Calculated properties

DFT (PBEsol) run on GaAgAu2Sc4 [R-3m], (11-20) face, 7.1-Å-thick slab finished: surface energy σ = 1.27 J/m^2
HSE06 hybrid DFT run on Cr4N [Fdd2], (110) face, 9.4-Å-thick slab (remark: doubtful: it includes the strain energy of another functional's geometry) finished: surface energy σ = 2.45 J/m^2
DFT (PBEsol) run on Nb6WRh [I4/mmm], (100) surface, 4.6 Å film finished: surface energy σ = 2.56 J/m^2
r2SCAN meta-GGA run on Ag2Pd [I4/mmm], (001) face, 5.9-Å-thick slab finished: surface energy σ = 1.03 J/m^2
r2SCAN meta-GGA run on In2CaSr2As4 [C2/m], (010) face, 8.5-Å-thick slab finished: surface energy σ = 0.77 J/m^2
HSE06 hybrid DFT run on InTi4MgN2 [P-6m2], (11-20) face, 4.6-Å-thick slab (remark: doubtful: it includes the strain energy of another functional's geometry) finished: surface energy σ = 1.91 J/m^2
DFT (PBEsol) run on Ag6Pt7 [R-3m], (10-11) face, 13.5-Å-thick slab finished: surface energy σ = 1.49 J/m^2
r2SCAN meta-GGA run on ReBe2 [P6_3/mmc], (10-10) face, 3.8-Å-thick slab finished: surface energy σ = 3.83 J/m^2
HISS run on NiY2BaO5 [Immm], (100) face, 3.7-Å-thick slab (remark: not the ground state; doubtful: it includes the strain energy of another functional's geometry) finished: surface energy σ = 1.13 J/m^2
HSE06 hybrid DFT run on CuY2Ca [P4/mmm], (110) face, 9.9-Å-thick slab (remark: doubtful: it includes the strain energy of another functional's geometry) finished: surface energy σ = 0.78 J/m^2
r2SCAN meta-GGA run on BiGaTeO6 [P312], (11-20) surface, 7.8 Å film finished: surface energy σ = 1.19 J/m^2
r2SCAN+SOC run on HgZn3Se4 [P3m1], (11-20) surface, 8.1 Å film (remark: doubtful: it includes the strain energy of another functional's geometry) finished: surface energy σ = 0.26 J/m^2
PET-OMAD-S (machine-learned potential) run on Ag4Sr [I4/mmm], (100) face, 6.4-Å-thick slab finished: surface energy σ = 0.79 J/m^2
MACE-MPA-0 (machine-learned potential) run on scheelite-type scandium vanadate, (101) face, 4.4-Å-thick slab finished: surface energy σ = 0.35 J/m^2
r2SCAN meta-GGA run on MoGeO2 [R-3m], (11-20) surface, 4.2 Å film finished: surface energy σ = 1.25 J/m^2
r2SCAN+D3(BJ)-ATM run on MoHfO4 [I4_1/amd], (110) face, 5.3-Å-thick slab finished: surface energy σ = 2.06 J/m^2
MACE-MPA-0 (machine-learned potential) run on Ni2Zn2Ge [P-3m1], (10-10) surface, 13.6 Å film finished: surface energy σ = 1.44 J/m^2
r2SCAN meta-GGA run on InCsBr3 [R-3], (10-10) face, 9.4-Å-thick slab finished: surface energy σ = 0.14 J/m^2
DFT (PBEsol) run on CoHfSi [I4/mmm], (100) face, 7.4-Å-thick slab finished: surface energy σ = 2.66 J/m^2
DFT (PBEsol) run on NiPtSi [P4/nmm], (100) face, 12.4-Å-thick slab finished: surface energy σ = 2.09 J/m^2
HISS run on GdPt2In [P63/mmc], (10-10) surface, 3.9 Å film (remark: doubtful: it includes the strain energy of another functional's geometry) finished: surface energy σ = 1.74 J/m^2
DFT (PBEsol) run on TaZr2Ge2 [P4/mbm], (101) face, 9.9-Å-thick slab finished: surface energy σ = 2.39 J/m^2
r2SCAN meta-GGA run on Pd2SnSe3 [P-3m1], (0001) surface, 15.0 Å film finished: surface energy σ = 0.28 J/m^2
DFT (PBEsol) run on In2CuPd8 [C2/m], (100) face, 6.7-Å-thick slab finished: surface energy σ = 1.57 J/m^2